Y2WO6 [P321] | DFT (r2SCAN) | theoretical band-gap energy 3.63 eV
NdAgO2 [R-3m] | hybrid DFT (HSE06) (remark: 4f levels left out) | theoretical band-gap energy 3.95 eV
NbO2 [P21/c] | G0W0 with spin-orbit coupling | theoretical band-gap energy 1.23 eV [measured: NbO2 (I41/a): band gap = 0.88 eV]
SiB12C2 [Cm] | hybrid DFT (HSE06) | theoretical band-gap energy 3.27 eV
ordered BeTe0.25S0.75 [Pmn21] | hybrid DFT (HSE06) | theoretical band-gap energy 3.84 eV
SrYScO4 [Pnma] | DD-RSH-CAM with spin-orbit coupling | theoretical band-gap energy 6.53 eV
Ba2Ca2Sn3O10 [Cmce] | hybrid DFT (HSE06) | theoretical band-gap energy 3.28 eV
Cs3PbLa4Ta5O21 [P1] | hybrid DFT (HSE06) | theoretical band-gap energy 4.58 eV